BaCd2Sb2 in P-3m1, #164 was studied in PET-OMAD-S (machine-learned potential), where its formation enthalpy equals -0.53 eV/atom.
Within PBEsol, RhTi5Al6 in P4/mmm, #123 is found to have a formation enthalpy of -0.51 eV/atom.
Within PBE, LiYFe in Pnma, #62 is found to have a formation enthalpy of 0.27 eV/atom.
Within PBE, FePtNi in P3m1, #156 is found to have a formation enthalpy of -0.07 eV/atom.
MgCo6Si6 in P6/mmm, #191 was studied in SCAN (remark: doubtful: it includes the strain energy of another functional's geometry), where its formation enthalpy equals -0.42 eV/atom.
Fe3Pt2 in I4/mmm, #139 was studied in PBEsol, where its formation enthalpy equals -0.12 eV/atom.
HfTi2ZrSi4 in Pmmm, #47 was studied in PET-OMAD-S (machine-learned potential), where its formation enthalpy equals -0.57 eV/atom.
Within PBE, As2Sb2S3Te3 in Cm, #8 (remark: doubtful: it includes the strain energy of another functional's geometry) is found to have a formation enthalpy of -0.04 eV/atom.
Within PET-MAD-S 1.6 (machine-learned potential), WMo7 in P2/m, #10 is found to have a formation enthalpy of 0.00 eV/atom.
MgZnSe2 in R3m, #160 was studied in PET-MAD-S 1.6 (machine-learned potential), where its formation enthalpy equals -1.15 eV/atom.
Sc2Y2AlN5 in C2/m was studied in MACE-MPA-0+D3(BJ) (machine-learned potential), where its formation enthalpy equals -1.73 eV/atom.
WMo3Si8 in C2/m was studied in LDA (remark: doubtful: it includes the strain energy of another functional's geometry), where its formation enthalpy equals -0.56 eV/atom.